Calculated properties

| crystal | symmetry | theory | remark | surface formation energy [J/m2] |
|---|---|---|---|---|
| MnSb2O6 (0001) surface | #162 | r²SCAN | may be polar | 1.65 |